Pr3NiTe [P21/m]
functional: r²SCAN
mean atomic volume: 30 Å^3/atom

InNbO3 [Fd-3m]
functional: r²SCAN
mean atomic volume: 15 Å^3/atom